Simulation summary

Calculations on a Mo atom (bonded to 2 O and 2 Cl, and to 2 F of the surface) of intact adsorbed MoO2Cl2 on AlN(10-10), with one F on each top Al and one H on each top N (1.08 nm⁻² coverage) with r2SCAN+rVV10 yield a length of the Mo–O bond of 1.67 Å, a d_min(Mo–Cl) of 2.34 Å, a longest Mo-Cl bond distance of 2.35 Å, a d(Mo–F_surf) of 2.43 Å and a vertical position with respect to the top non-H surface atom prior to adsorption of 2.0 Å.